Simulation summary

* RbH2SI (space group Pmma): hybrid DFT (HSE06) calculated band gap 4.81 eV
* VTeSe (space group P2/m, No. 10): DFT-LDA average DOS within approximately ±0.4 eV of the Fermi level 0.822 states/eV per atom, spin polarization around the Fermi energy 15.49 %, largest single-site spin moment (m_max) 0.864 μ_B
* ZnB₂GeO₆ (space group R-3, No. 148): DFT (r2SCAN) mean atomic volume 8.7 A^3/atom
* V₂Ru (space group P4/mmm, No. 123): DFT (r2SCAN) average DOS within approximately ±0.2 eV of the Fermi level 0.833 states/eV per atom
* Hf2V3Ni (space group R-3m): DFT (PBEsol) average DOS within approximately ±0.2 eV of the Fermi level 0.943 states/eV per atom, isotropic shear modulus μ (Hill approximation) 68.97 GPa, E_VRH 182.4 GPa, C11 247.3 GPa, C12 124.9 GPa, C13 128.2 GPa
* Li₂MgZnH₆ (space group R3, No. 146): optB88-vdW mean atomic volume 9.1 A^3/atom
* KAgBiCl₆ (space group C2, No. 5): PET-MAD-S 1.6 (machine-learned potential) lowest optical-branch frequency at the BZ center (negative for an imaginary mode) 29.24 cm^-1
* Al₅PBi₂Sb₂ (space group R3m, No. 160): DFT (PBEsol) isotropic shear modulus μ (Hill approximation) 27.03 GPa, E_VRH 69.24 GPa, C11 92.17 GPa, C12 35.33 GPa, C13 28.89 GPa, C33 103.8 GPa
* rhombohedral MoS₂: PBEsol+DMFT largest persistent d-electron local moment in the paramagnet 0.006 μ_B, largest instantaneous d-shell moment m_inst 1.727 μ_B
* CdSc₂O (space group R3m, No. 160): MACE-MPA-0 (machine-learned potential) heat of formation -1.62 eV atom⁻¹
* SrCu₂Te₂ (space group I4/mmm, No. 139), -1.2% uniaxial strain along [100]: DFT (r2SCAN) calculated band gap 0.60 eV
* AlIn₃Si₂S₂ (space group C2, No. 5): DFT-LDA m_e* 0.08 m0
* Sr₂NBr (space group R3m, No. 160): DFT (PBEsol) m_e* 0.25 m0
* TaAu₅ (space group P-62m, No. 189): DFT (PBEsol) C33 290.3 GPa, C44 38.13 GPa, orientationally averaged unscreened plasma frequency 4.283 eV, ħω_p,ab 4.345 eV, ω_p ∥ c 4.155 eV, (ρλ)_avg over directions 16.66 10⁻¹⁶ Ω m²
* Y4Te3Se2S2 (space group C2): DFT (r2SCAN) calculated band gap 1.74 eV
* VMo₂S₅Se (space group P3m1, No. 156), on the lattice of WMo2S5Se: rVV10 (remark: without LO-TO splitting) maximum zone-center phonon frequency (no LO-TO splitting) 437 cm^-1